Formula; Symmetry; System; Theory; Remark; Result
GeMoF6; R-3; -; DFT (PBEsol); without LO-TO splitting; highest-frequency Γ mode without LO–TO splitting 582 cm-1
LiIrSn2O6; R3; -; HSE06 hybrid DFT; without LO-TO splitting; highest-frequency Γ mode without LO–TO splitting 692 cm-1
barium aluminum niobate; #225; -1% biaxial strain in the (111) plane; r2SCAN meta-GGA; doubtful: the result may have an error that comes from the set-up or the analysis; electron band mass 1.04 m_e
TiIrScSi2; #12; -; r2SCAN meta-GGA; -; "crystal density 7.094 g/cm^3; mean NN distance 2.492 Å; lattice constant a 9.779 Å; cell length b 4.037 Å; lattice parameter c 9.298 Å; interaxial angle β in the conventional cell 119.5 degrees"